Calculated properties

When the reaction Si2H6* → 2 SiH3* on Ru(10-15) precovered with 2.4 Me-amd per nm² (1.69 nm² cell, Me-amd: N,N'-dimethylacetamidinate) is calculated with rev-vdW-DF2 (remark: not checked against measurements; an adsorbate has partly split; an adsorbed state may be short-lived; it may split as it lands), the reaction energy (each species adsorbed separately) is -0.67 eV.
When the elementary step cyclo[CCCH2CH2CCHCH2CH]* + O* -> cyclo[CCCH2CH2CCCH2CH]* + OH* on the Ir(100) surface is calculated with optB88-vdW//rev-vdW-DF2 (remark: not checked against measurements), the reaction energy (each species adsorbed separately) is -0.52 eV.
We ran r²SCAN+rVV10 on the reaction O-H* + O-Hf(OH)3* → (O)2Hf(OH)2* + H2O (condensation; following O-H* + HfCl4 → O-HfCl3* + HCl and then O-HfCl3* + H2O → O-HfCl2(OH)* + HCl and then O-HfCl2(OH)* + H2O → O-HfCl(OH)2* + HCl and then O-HfCl(OH)2* + H2O → O-Hf(OH)3* + HCl; the grafted Hf is bonded to one O and two OH of the surface) on hydroxyl-terminated α-Al2O3(0001), 15.3 bridging OH per nm² (surface supercell of 1.37 nm²) (remark: not checked against measurements) and found that its reaction energy (to the separated products, at the best site found) is 1.10 eV.
We ran r²SCAN+rVV10//rev-vdW-DF2 on the reaction NH2* → NH* + H* on Rh(100) (remark: not checked against measurements) and found that its reaction energy (each species adsorbed separately) is -0.25 eV.
We ran rev-vdW-DF2 on the reaction CH3NH* → CH3* + NH* on Al-terminated D0₂₃-ZrAl3(110) (remark: not checked against measurements) and found that its reaction energy (each species adsorbed separately) is -0.19 eV.